First-principles data

- Fr2TlNbO4 (I-4): r2SCAN energy separation ΔE to the next valence band 0.75 eV
- SrPtSn (Pnma): r2SCAN ρλ figure of merit along the worst transport axis 32.7 ×10⁻¹⁶ Ω m²
- C10H26Cl2MgN6O8 (P-1): r²SCAN+rVV10 hole effective mass at 2° from [110] 3.0 m_0, hole effective mass at 2° from [1$\bar{1}$0] 7.7 m_0
- CoPO$_4$ (P2$_1$/c, monoclinic): HSE06 calculated smallest valence-to-conduction band separation at the same k-point 3.00 eV
- ZnNiMnTe3 (P21/m): r²SCAN+rVV10 Te 5s electron count per atom (filled states) 1.9, DOS-weighted average of E − E$_F$ over occupied Te 5s states -11.45 eV, Te 5p electron count per atom (filled states) 4.6, DOS-weighted average of E − E$_F$ over occupied Te 5p states -3.02 eV
- NaYS$_2$ (R$\bar{3}$m, rhombohedral): r²SCAN shifted to the HSE06 gap direct optical absorption onset E$_{onset}$ at 1 μm⁻¹ 4.17 eV, calculated E$_{onset}$ − E$_g$ 0.91 eV, direct optical absorption onset E$_{onset}$ at 10 μm⁻¹ 4.20 eV, direct-transition absorption coefficient α(589 nm) 0.00 per μm, photovoltaic efficiency limit of a 0.5 μm film from direct optical transitions 0.0 %
- Ag2PdO2 (Immm): r2SCAN energy separation ΔE to the next valence band 0.23 eV
- LaFe3(BO3)4 (R32): r²SCAN+U m$_h$ (∥ ab) 2.6 m_0, effective hole mass along the crystallographic c axis 4.6 m_0
- Cu$_4$FeSe$_4$ (I$\bar{4}$2m, tetragonal): r2SCAN ρλ figure of merit along the worst transport axis 32.5 ×10⁻¹⁶ Ω m², degree of spin polarization of the current 100 %
- Ca$_2$Mg$_3$Pt$_2$In (Cm, monoclinic): r2SCAN interband part of Im ε(ω) at a photon energy of 0.5 eV 95, interband part of Im ε(ω) at a photon energy of 0.75 eV 47, interband part of Im ε(ω) at a photon energy of 1 eV 29, interband part of Im ε(ω) at a photon energy of 1.25 eV 20, interband part of Im ε(ω) at a photon energy of 1.5 eV 17, interband part of Im ε(ω) at a photon energy of 2 eV 9.9
- CaAgZn (Imm2): r2SCAN interband part of Im ε(ω) at a photon energy of 3 eV 4.3, interband part of Im ε(ω) at a photon energy of 5 eV 3.6
- KLiPa$_2$Se$_5$ (I4/mcm, tetragonal): r²SCAN+rVV10 unsigned on-site spin magnetic moment (Pa, w/ SOC) 0.76 Bohr magnetons, net spin moment μ$_S$ from a spin-orbit calculation 1.85 μB per formula unit
- C$_3$H$_{10}$N$_9$NaO$_5$ (Pc, monoclinic): r²SCAN+rVV10 band-gap shift per unit pressure -70.1 meV/GPa, calculated bandgap volume deformation potential α$_V$ 1.61 eV, calculated volume deformation potential of the minimum direct band gap 0.63 eV, bulk modulus −V(∂P/∂V) 22.9 GPa
- Cu2PuO2(PO4)2 (C2/m): r2SCAN K$_0$ 78 GPa
- CsOsIrP2 (I-4m2): r2SCAN Cs 5p electron count per atom (filled states) 6.0, DOS-weighted average of E − E$_F$ over occupied Cs 5p states -9.47 eV, Os 5d electron count per atom (filled states) 7.2, DOS-weighted average of E − E$_F$ over occupied Os 5d states -2.95 eV, Ir 5d electron count per atom (filled states) 8.1, DOS-weighted average of E − E$_F$ over occupied Ir 5d states -3.54 eV
- Fe$_2$Ni$_8$Ge (C2/m, monoclinic): r2SCAN electronic DOS at the Fermi energy 0.70 per eV per atom
- W$_2$Cu$_3$Ga$_8$ (I$\bar{4}$3d, cubic): r2SCAN mean atomic volume 16.3 Å^3/atom
- HfMnIr$_2$ (P4/mmm, tetragonal): r2SCAN density of states at the Fermi energy including spin-orbit interaction 0.30 per eV per atom, cohesive energy E$_c$ including the spin-orbit interaction 6.34 eV per atom
- Bi$_3$O$_3$(PO$_4$) (C2/m, monoclinic): HSE06 calculated smallest valence-to-conduction band separation at the same k-point 3.68 eV, calculated band gap including spin-orbit coupling 3.02 eV, calculated minimum direct band gap with spin-orbit coupling 3.32 eV
- CaMnI$_4$ (C2/m, monoclinic): r²SCAN+U+rVV10 shifted to the HSE06 gap n$_∞$ 2.05, electronic part of the relative permittivity (ε$_{el}$) 4.21, index of refraction n for 589 nm light 2.12, long-wavelength refractive-index anisotropy 0.036, Δn at 589 nm 0.043, Abbe no. 20
- YCuZrS$_4$ (Imma, orthorhombic): r2SCAN energy separation ΔE to the next valence band 0.05 eV
- C9H16O4 (P-1): r²SCAN+rVV10 m$_e$*[001] 4.8 m_0, electron effective mass at 6° from the b axis 37 m_0
- Ni$_2$Au$_2$Zn$_3$ (C2/m, monoclinic): r2SCAN elastic tensor component C$_{46}$ -2.1 GPa
- ZrIrGa (Pnma), 193Ir Mössbauer spectrum: r2SCAN Ir isomer shift δ (vs. Ir metal) 1.36 mm/s